[AFQMC] BSe (space group P-3m1): cohesive energy = 4.564 eV per atom
[AFQMC] ordered Mg0.5Cd0.5O (space group R-3m, No. 166): cohesive energy = 4.141 eV per atom
[AFQMC] ZnAl2SiN4 (space group Pm, No. 6): cohesive energy = 5.326 eV per atom
[AFQMC] BAlPSb (space group R3m): cohesive energy = 4.186 eV per atom
[AFQMC] CsNaHgS2 (space group I-4m2): cohesive energy = 2.629 eV per atom
[AFQMC] strontium oxide (SrO) (space group P63/mmc, No. 194), P63/mmc before relaxation: cohesive energy = 5.104 eV per atom [experiment: SrO (Fm-3m): cohesive energy 5.205 eV per atom]
[AFQMC] ordered SiTe0.5S1.5 (space group Cm, No. 8): cohesive energy = 4.054 eV per atom
[AFQMC] NaLiZnTe2 (space group P3m1): cohesive energy = 2.652 eV per atom
[AFQMC] barium oxide (BaO) (space group F-43m, No. 216): cohesive energy = 4.964 eV per atom [experiment: BaO (Fm-3m): cohesive energy 5.12 eV per atom (atomization enthalpy at 298 K, from measured heats, thermochemical cycle)]
[AFQMC] rubidium hydride (RbH) (space group R3m, No. 160): cohesive energy = 1.800 eV per atom [experiment: RbH (Fm-3m): cohesive energy 82.8 kcal/mol (298 K)]
[AFQMC] LiAlS2 (space group I-42d): cohesive energy = 4.345 eV per atom
[AFQMC] SrCa2P2 (space group P-3m1): cohesive energy = 3.729 eV per atom